Simulation summary

Crystal & Case & Functional & Remark & Diagonal component of the surface stress tensor along the 6.37 Å cell edge (tension positive) [N/m] & Surface stress σ$_{s}$ perpendicular to the 6.37 Å cell vector (negative if compressive) [N/m] & Absolute in-plane shear surface stress parallel to the 6.37 Å cell edge [N/m] \\
\hline
freestanding (0001)-oriented film of wurtzite GaN (P63mc, 6 cation layers thick) & 2×2 lateral cell, N³⁻-rich positive face and N³⁻-deficient negative face, 1 ions each per 35 Å² cell & r2SCAN+rVV10 & not checked against measurements & -0.52 & -0.52 & 0.00 \\